Simulation summary

We ran DFT (r2SCAN) on orthorhombic VNb₂TaS₈ (Cmmm, orthorhombic) and found that its density of states within about 0.4 eV of the Fermi energy is 0.454 states/eV per atom, its spin polarization P close to the Fermi level is 27.12 % and its maximum local spin moment is 1.848 Bohr magnetons. We ran optB86b-vdW on trigonal ordered LiGaS₀.₇₅Se₁.₂₅ (P3m1, trigonal) and found that its density of states within about 0.4 eV of the Fermi energy is 0.328 states/eV per atom. We ran DFT (r2SCAN) on trigonal ZrSi₅C₄Ge₂ (P3m1, trigonal) and found that its density of states within about 0.4 eV of the Fermi energy is 0.245 states/eV per atom. When La2Ag3Pd3Al4 (Amm2) is calculated with vdW-DF-C09, the density of states within about 0.4 eV of the Fermi energy is 0.519 states/eV per atom. When HfTaSi (Pnma) (on the lattice of HfMoSi) is calculated with AM05, the density of states within about 0.4 eV of the Fermi energy is 0.489 states/eV per atom. When Au3Cu3Sn5Bi (P3m1) (+0.8% biaxial strain in the (0001) plane) is calculated with DFT (r2SCAN), the density of states within about 0.4 eV of the Fermi energy is 0.350 states/eV per atom, the energy difference ΔE with respect to the unstrained lattice is 1.098 meV per atom and the mean in-plane normal stress in the tension-positive convention is 1.212 GPa. When trigonal ordered Ta₀.₅Nb₀.₅N (P321, trigonal) (+1.5% uniaxial strain along [1-100]) is calculated with DFT (r2SCAN), the density of states within about 0.4 eV of the Fermi energy is 0.105 states/eV per atom. We ran revPBE on MnCo2NiAl4 (Cmmm) (Cmmm order with 71% unlike pairs) and found that its density of states within about 0.4 eV of the Fermi energy is 0.538 states/eV per atom, its spin polarization P close to the Fermi level is -23.41 % and its maximum local spin moment is 1.365 Bohr magnetons. We ran rSCAN on orthorhombic Cr₃Hf₂ZrN₆ (Amm2, orthorhombic) (at 4 GPa) and found that its density of states within about 0.4 eV of the Fermi energy is 0.275 states/eV per atom, its spin polarization P close to the Fermi level is 10.69 % and its maximum local spin moment is 2.824 Bohr magnetons. We ran rSCAN on hexagonal ordered Sn₁.₅Ge₀.₅C (P6₃mc, hexagonal) and found that its density of states within about 0.4 eV of the Fermi energy is 0.158 states/eV per atom. When orthorhombic MoCoSi (Amm2, orthorhombic) (+0.5% uniaxial strain along [001]) is calculated with DFT-PBEsol, the density of states within about 0.4 eV of the Fermi energy is 0.679 states/eV per atom, the energy difference ΔE with respect to the unstrained lattice is 0.338 meV per atom and the uniaxial stress σ (positive in tension) is 1.873 GPa. We ran DFT (r2SCAN) on rutile VO2 (P42/mnm) (no spin) and found that its density of states within about 0.4 eV of the Fermi energy is 0.740 states/eV per atom.